Computed values

According to HISS, C on Si's site near the interface of SiO2 on the polar faces of 4H-SiC (5.2 Å into the amorphous SiO2 from interface 2, the C face, (000-1), of 4H-SiC against SiO2, at a site bonded to 4 O) (remark: one site in one model; one charge is only metastable; not converged with the cell's size; the same calculation in HSE06 missed its lab check) has a 0/-2 trap level above the valence band edge of 4H-SiC of 4.36 eV.